DFT results

We ran r2SCAN+rVV10 on the silver gold tin selenide AgAuSnSe$_4$ [Imma, no. 74] and found that its ⟨V$_{Bader}$⟩(Ag) is 23.4 Å3, its ⟨V$_{Bader}$⟩(Au) is 19.9 Å3, its ⟨V$_{Bader}$⟩(Sn) is 17.5 Å3 and its ⟨V$_{Bader}$⟩(Se) is 27.8 Å3.